{"formula": "AlLaO₃", "sg": "I4/mcm", "case": "[001] axis strained uniaxially by -1.5%", "xc": "PBE", "remark": "without LO-TO splitting", "highest-frequency Γ mode without LO–TO splitting [cm⁻¹]": 743}
{"formula": "TlBaSiH", "sg": "P3m1", "xc": "PBEsol", "remark": "without LO-TO splitting", "highest-frequency Γ mode without LO–TO splitting [cm⁻¹]": 753}